Calculated properties

Compound	Symmetry	Functional	Remark	ΔEf [eV/atom]
Li2CaAsP	I4mm	HSE06	doubtful: it includes the strain energy of another functional's geometry	-0.89
CsLuO2	R-3m	LDA	doubtful: it includes the strain energy of another functional's geometry	-3.00
WIr5	Amm2	r2SCAN	-	-0.16
CrGa	Fd-3m	r2SCAN+rVV10	-	0.06
H3PSe4	Cm	r2SCAN+D3(BJ)	-	0.00
Mg2Zr2Sc	I4/mmm	optPBE-vdW	-	-0.01
NaGaSe2	Ibam	SCAN	doubtful: it includes the strain energy of another functional's geometry	-0.95
SrPdCuGe2	I-4m2	LAK	doubtful: it includes the strain energy of another functional's geometry	-0.46
LaPt2Ga	P63/mmc	HSE06	doubtful: it includes the strain energy of another functional's geometry	-1.16
A15 Cr3Pt	Pm-3n	optPBE-vdW	-	0.00
Ga5N3As2	R3m	PET-OMat-S (machine-learned potential)	-	-0.13
BaSrHf2O6	R3m	LDA	doubtful: it includes the strain energy of another functional's geometry	-3.69
Mo6SnPb	Pm-3	PET-OMAD-S (machine-learned potential)	-	0.22
GaSbSe	Cm	TM	doubtful: it includes the strain energy of another functional's geometry	-0.34
C2H3AuClN	P21/m	vdW-DF-cx	doubtful: it includes the strain energy of another functional's geometry	-0.01
MoVPt2Se8	P2	SevenNet-l3i5 (machine-learned potential)	doubtful: it includes the strain energy of another functional's geometry	-0.46